- CrSbO3 (Pnma): r2SCAN+U net magnetization 0.00 μ_B/atom